Computed values

Ga4InP4Sb (R3m, rhombohedral) by r²SCAN → minimum optical phonon frequency ω_min at the Γ point (imaginary modes negative) 39.52 cm^-1
SnPdTi6 (Pm-3, cubic) by r²SCAN → formation enthalpy -0.33 eV atom⁻¹
MoCl6 (P-31m, trigonal), P = 1.5 GPa by HSE06+D3 → lattice constant a 5.940 Å, unit cell dimension c 5.457 Å, ρ 3.074 g/cm^3, average distance from each atom to its closest neighbor 2.271 Å, shortest center-to-vertex distance in the Mo coordination polyhedron 2.271 Å, maximum distance from Mo to its first-shell neighbors 2.271 Å
Mo4ZrHf (F-43m, cubic) by HSE06 → minimum optical phonon frequency ω_min at the Γ point (imaginary modes negative) 145.0 cm^-1